At the RPBE//r2SCAN+rVV10 level, the reaction GaCH3(g) + NH2* → NH(GaH(CH3))* (insertion in a surface bond) at a surface In atom on otherwise H-covered InN(0001) (H on three top atoms in four, a neighbouring In bears H, 1.30 nm² cell) (remark: not checked against measurements; the surface rearranged as it relaxed) shows a reaction energy (from the separated reactants to the product) of -0.87 eV. According to transition-state theory on HSE06-D3(BJ)//r2SCAN+rVV10, the etch step (*O)2SiF2 + CF3(g) → (*O)SiF2• + *OCF3 (CF3• breaking the Si-O back bond, from the O side; once the site has reacted with 1 HF) on amorphous SiO2 surface with an F coverage of 4.1 nm⁻² (initial Si site coordination: 2 F at 1.56/1.57 Å + 2 O at 1.60/1.60 Å, A_cell = 1.45 nm²) (remark: this method missed its lab check on barriers; one patch of a glass that a learned potential made; one site of one small amorphous model; semilocal DFT tends to lower or remove radicals' barriers; the surface is metastable, as it has a lower form) has a log10 of the rate constant of crossing the barrier in s⁻¹ (from the adsorbed state, 25 °C) of -51.2 and a log10 of the rate constant of crossing the barrier in s⁻¹ (from the adsorbed state, 250 °C) of -24.2.